Computed values

r2SCAN-D4//ωB97X-D3(BJ) gives an intermediate in the gas-phase oxidative addition of H₂ to CuI to give CuH₂I (total spin 0, having both the existing and the new bonds) (remark: not checked against measurements) an enthalpy at 298 K with respect to the infinitely separated reactants of -74.8 kJ/mol. scalar-relativistic r2SCAN predicts that an isolated pair of neutral B and Re atoms (lowest electronic state found, spin-unrestricted) has a Nα − Nβ at R = 0.2 Å of 0.00, a Nα − Nβ at R = 0.25 Å of 0.00, a Nα − Nβ at R = 0.3 Å of 0.00, a Nα − Nβ at R = 0.35 Å of 0.00, a Nα − Nβ at R = 0.4 Å of 0.00 and a Nα − Nβ at R = 0.45 Å of 0.00. RPBE//rev-vdW-DF2 gives the reaction Ni(dmap)2* + O* → Ni(CH3N(CH2)CH2CH(CH3)O)(dmap)* + OH* on Ni(111) (dmap: 1-dimethylamino-2-propoxide) an Ea relative to separately adsorbed reactants of 1.69 eV. binary-encounter-Bethe (BEB) theory on Hartree-Fock orbitals with an ωB97M-V threshold predicts that gaseous In(allyl)Me2 (name: (allyl)dimethylindium) (remark: not checked against measurements) has an ionization rate constant Kiz for Maxwellian electrons at Te = 2 eV of 7.1e-16 m³/s, an ionization rate constant Kiz for Maxwellian electrons at Te = 3 eV of 4.6e-15 m³/s, an ionization rate constant Kiz for Maxwellian electrons at Te = 5 eV of 2.6e-14 m³/s and an ionization rate constant Kiz for Maxwellian electrons at Te = 10 eV of 1.3e-13 m³/s. r2SCAN+rVV10 gives a wurtzite-phase Al₀.₆₇Sc₀.₃₃N(0001) layer between two tantalum (110) contacts held at the same potential (8 cation planes thick, ordered alloy with zigzag chains of the rarer cation, bcc Ta strained to fit the film, single domain, at the interface that the polarization points away from) (remark: not checked against measurements; the electrode is strained by up to 5.2%; an interface reacted) an areal density of contacts between scandium in the film and tantalum in the electrode of 13.3 per nm², a closest Sc(film)···Ta(electrode) contact of 2.85 Å and an avg. contact length, film Sc to electrode Ta of 3.18 Å. r2SCAN+rVV10 gives an inhibitor layer of butyltrihydroxysilane (bound by Si(nBu)(OH)3 → SiC4H11O3* + ½ H2) on bare TiN(100) (1.78 nm² cell, 0.6 molecules per nm²) (remark: its electronic state is in doubt) an average oxygen–titanium distance for the bonds that attach the adsorbate to the surface of 2.08 Å, a mean charge of a molecule's largest adsorbed fragment from Bader analysis of -0.74 e and a difference in cell dipole moment, inhibited minus uninhibited surface (positive if its positive end points outward) of -0.08 e Å. r2SCAN on r2SCAN+rVV10 geometries gives a free-standing (001) film of 8 cation layers cut from monoclinic (P21/c) ZrO2 (with 2 × (O replaced by 2 F) on each face per 27 Å² cell) (remark: not checked against measurements) a specific surface energy (mean of both faces, relative to the crystal and free HF and H2O at 0 K) of -1.10 J/m^2, a ΔE vs. bulk m-phase (P21/c) and free HF and H₂O at 0 K of -229.9 meV per cation, an E(products) − E(reactants) per O replaced by 2 F when the clean slab reacts with HF and liberates H₂O of -2.246 eV and a vacuum-level difference ΔE_vac between the two sides (absolute value) of 0.00 eV. binary-encounter-Bethe (BEB) theory on Hartree-Fock orbitals with an ωB97M-V threshold gives gaseous Ta(NtBu)(NH2) (name: amido(tert-butylimido)tantalum) (remark: not checked against measurements; Hartree-Fock's electronic state may differ from DFT's) a peak electron-impact total ionization cross section (TICS) of 20.9 Å² and an electron energy at the ionization cross section maximum of 70 eV.